With r²SCAN+rVV10, we obtain for ordered LaSb₀.₂₅P₀.₇₅ (space group #47) a mean Bader basin volume (La) of 23.0 Å³, a mean Bader basin volume (Sb) of 40.7 Å³ and a mean Bader basin volume (P) of 34.4 Å³.
With r²SCAN, we obtain for Zr₆C₄P (space group #63) a mean Bader basin volume (Zr) of 13.3 Å³, a mean Bader basin volume (C) of 15.0 Å³ and a mean Bader basin volume (P) of 24.0 Å³.